Calculations on a parallel bilayer of MgBr2 on SnSe2 in AbC CaB stacking (sites lettered from the bottom, anions in capitals, strained to a common lattice) with HSE06-D3(BJ) on r2SCAN+rVV10 geometries (remark: not checked against measurements; sensitive to the layer spacing, which this method didn't relax) yield an energy relative to AbC AbC stacking of 88.11 meV per unit cell.
With r²SCAN, we obtain for an O atom (bonded to 3 In and 1 Zn; 3.18 Å from the defect) at an O vacancy with one H 4.2 Å away (charge -1; as H on metal; the missing O was bonded to 2 In and 2 Zn; the metals nearest to the vacant site are In at 1.6 Å, Zn at 2.0 Å, Zn at 2.5 Å, In at 3.1 Å and Zn at 3.3 Å) in amorphous In-Zn oxide (In:Zn = 1:2) (remark: such values missed their lab check; a learned potential made the glass; it may ionize in a larger cell; metals trap two of the electrons, and in HSE06 such forms are almost never as stable as charge +1) a quadrupole coupling C_Q of ¹⁷O of 1.81 MHz and a field-gradient asymmetry η of 0.41.
Calculations on the V_Ta–O complex in Ta2C in P-3m1 (O next to 5 Ta and 1 C, host C displaced off the lattice sites, including the vacancy's formation, O taken from O2 gas, removed Ta referred to the pure element) with PBEsol on rescaled r2SCAN geometries (remark: not checked against measurements) yield a solution energy (without zero-point energy) of 1.70 eV and a solution energy (with zero-point energy from r2SCAN) of 1.73 eV.
Calculations on a Si vacancy with added 3 H near the interface of HfO2 on Si(001) (3.1 Å into the Si from interface 1, the upper (001) face of Si against HfO2) with r²SCAN (remark: one site in one model; includes a wider rearrangement of the stack; its rebonding leaves an atom further out short of a bond; not checked against measurements) yield a binding energy (positive if bound) relative to 3 separate atoms of interstitial H 7.9 Å into the Si (Fermi level at the VBM of Si) of 4.10 eV and a binding energy (positive if bound) relative to 3 separate atoms of interstitial H 7.9 Å into the Si (Fermi level at mid-gap of Si) of 5.91 eV.
With ωB97X-D3(BJ), we obtain for the encounter complex for gas-phase conversion of Pt(CH3)2F4 and Al(CH3)3 into Pt(CH3)3F3 and Al(CH3)2F by ligand exchange (singlet) a Pt-F distance (bond that the reaction breaks) of 1.97 Å, a Pt-F Mayer bond order (bond that the reaction breaks) of 0.48, a Al-C distance (bond that the reaction breaks) of 1.98 Å, a Al-C Mayer bond order (bond that the reaction breaks) of 1.00, a Pt-C distance (bond that the reaction forms) of 4.19 Å and a Pt-C Mayer bond order (bond that the reaction forms) of 0.00.
With r2SCAN+rVV10, we obtain for anatase TiO2 co-doped with 1 Sb on Ti and 1 N on O sites per 16 formula units (lowest arrangement found, stress-free, space group Pm) (remark: not checked against measurements) a share of O in the valence band edge of 0.48, a share of N in the valence band edge of 0.40, a share of Ti in the valence band edge of 0.11 and a share of Ti in the conduction band edge of 0.98.
Calculations on the surface reaction Cp_ad → cyclo[CCHCHCHCH]_ad + H_ad on RuAl(110) terminated by Al and Ru with optB88-vdW//rev-vdW-DF2 (remark: not checked against measurements) yield a reaction energy (each species adsorbed separately) of 0.06 eV.
With RPBE on rescaled rev-vdW-DF2 geometries, we obtain for C at a subsurface interstitial site of Al-terminated Al3Ta(110) (1.4 C atoms/nm², most stable site up to 2.15 Å deep) (remark: the same calculation in rev-vdW-DF2 missed its lab check on pure metals) an absorption energy (C taken from gaseous CH4 minus 2 H2, negative if exothermic) of 2.37 eV and an energy relative to C on the surface of -0.64 eV.
Calculations on the protonolysis reaction TaCl5(g) + PH3(g) → Ta(PH2)Cl4(g) + HCl(g) with ωB97M-V//ωB97X-D3(BJ) (remark: this method missed its lab check on activation energies) yield an activation enthalpy at 298 K (from separated reactants, singlet path) of 92.5 kJ/mol.
Calculations on the reaction Ir(MeCp)(chd)* → Ir(cyclo[C(CH2)CHCHCHCH])(chd)* + H* on Ir(111) precovered with 5.6 CO per nm² (1.61 nm² cell, chd: 1,3-cyclohexadiene) with r2SCAN+rVV10//rev-vdW-DF2 (remark: the same calculation in rev-vdW-DF2 missed its lab check on clean surfaces' barriers; it binds differently on the clean surface) yield an energy of the transition state less that on the clean surface, both relative to the gas of 0.24 eV.
With HSE06 on r2SCAN geometries, we obtain for an O atom (bonded to 1 Ga and 3 Zn; 2.73 Å from the defect) at interstitial H (charge +1; as a hydroxyl; nearest metals Zn at 2.4 Å, Ga at 2.4 Å, In at 2.4 Å, Zn at 2.6 Å and In at 2.7 Å) in amorphous In-Ga-Zn oxide (In:Ga:Zn = 2:1:3) (remark: such values missed their lab check; a learned potential made the glass; includes a lasting rearrangement of the glass) a quadrupole coupling C_Q of ¹⁷O of 2.54 MHz.
With HSE06, we obtain for the Rh interstitial (Rh(i)) in baddeleyite-type HfO2 (in its lowest form at each charge) (remark: not checked against measurements) a transition level above valence band (+2/+1) of 2.19 eV, a pressure coefficient of the transition level's height above the valence band (+2/+1) of 4 meV/GPa and a pressure coefficient of the transition level's depth below the conduction band (+2/+1) of -4 meV/GPa.
Calculations on an In atom (bonded to 6 O; to 5 O without the defect; 3.46 Å from the defect) at an O vacancy (charge 0; the missing O was bonded to 1 In and 2 Ga; nearest metals In at 1.3 Å, Ga at 1.6 Å, In at 3.5 Å, Ga at 3.5 Å and Ga at 3.5 Å) in In-Ga-O in the amorphous phase (In:Ga at. ratio 1:1) with LAK on r2SCAN geometries (remark: such values missed their lab check, which had only other elements; a learned potential made the glass; includes a lasting rearrangement of the glass) yield a quadrupole coupling C_Q of ¹¹⁵In of 254 MHz.
With rev-vdW-DF2//r2SCAN+rVV10, we obtain for the reaction H(g) → H(surface) on initially bare cubic TaN(100), after adsorbing 2.6 H per nm² (0.77 nm² cell) (remark: not checked against measurements; r2SCAN+rVV10's magnetism here may be an artefact; the starting surface has a lower form) a mean reaction energy (from zero up to this coverage) of -2.74 eV.
Calculations on an individual gallium adatom on the surface of monolayer 1T-PtSe2 with HSE06//r2SCAN+rVV10 (remark: the same calculation in r2SCAN+rVV10 missed its lab check on barriers; the program warned about an electronic state; may depend on the cell and k-mesh) yield a hopping diffusion barrier in the easiest direction of 0.156 eV.
Calculations on Zn2SnO4 (P4122) with substitutional Hf_Zn on 3.12% of Zn sites, 7.7×10²⁰ /cm³ (periodic array of neutral dopants, site beside 6 O, at the undoped r2SCAN lattice, no spin-orbit coupling) with LAK on r2SCAN geometries (remark: not checked against measurements) yield a Fermi level above the conduction band edge (undoped host with as many electrons in rigid bands) of 1.361 eV and a density of states at the Fermi level (undoped host with as many electrons in rigid bands) of 2.2e+21 per eV per cm³.